Formula & Symmetry & Case & Method & Remark & Result \\
\hline
cubic BaMoO$_{3}$ & - & - & rMS-RPBEl & - & volume 13.4 Å³/atom \\
ordered CdSe$_{0.5}$Te$_{0.5}$ & #59 & - & OFR2 & - & reflectance at 589 nm 37.10 %; refractive index at 589 nm 4.028; extinction coefficient at 589 nm 0.580; refractive index at 193 nm 1.097; extinction coefficient at 193 nm 1.639 \\
CsBH$_{2}$F$_{2}$ & #115 & 67% unlike-species pairs, Pmm2 ordering & PBEsol & - & mean electron mass 0.81 m_e \\
CaZr$_{2}$Mo & #123 & - & PET-OMat-S (machine-learned potential) & - & volume 25.1 Å³/atom \\
Cs2US4 & I4/mmm & - & r2SCAN+D4 & - & mean electron mass 0.98 m_e \\
ordered KTa$_{0.5}$Nb$_{0.5}$O$_{3}$ & #44 & - & MACE-MPA-0 (machine-learned potential) & - & energy of formation -2.71 eV/atom \\
C6H6BFO2 & P21/c & +1% biaxial strain in the (010) plane & RS-DDH & - & computed smallest direct gap 6.659 eV \\
Ni$_{5}$CdP & #123 & - & HSE06 & - & density of states within about 0.2 eV of the Fermi level 0.362 states/eV per atom \\
ordered GaSe$_{0.5}$S$_{0.5}$ & #10 & - & DD-RSH-CAM & - & computed band gap 2.18 eV \\
ZnAl$_{2}$B$_{6}$ & #191 & 42% unlike-species pairs, P6/mmm ordering & SevenNet-0 (machine-learned potential) & - & energy relative to the P6/mmm order with 50% unlike pairs -8.672 meV/atom \\
WIr$_{2}$Co & #139 & - & PBEsol & without LO-TO splitting & top optical phonon 233 cm-1 \\
HfZr$_{5}$C$_{6}$ & #12 & (100) in-plane biaxial strain of +2.25%, no out-of-plane cell relaxation & PBEsol & - & computed band gap 0.00 eV \\